A surface O atom (bonded to Zn, and to Mo of the adsorbate; 0.6 Å above the adsorbate-free surface's top heavy atom) beside the adsorbed product of the step O-H* + MoO2Cl2 → O-MoO2Cl* + HCl on hydroxylated wz-ZnO(0001) (5.6 μ-OH nm⁻²) (θ = 0.92 nm⁻²) was studied in r2SCAN ΔSCF on r2SCAN+rVV10 geometries (remark: its lab check passed, but had no case like this; the slab has an unscreened polarization field; the product may have lower forms), where its final-state (screening) part of the O 1s shift (relative to the substrate's own line) equals -0.03 eV.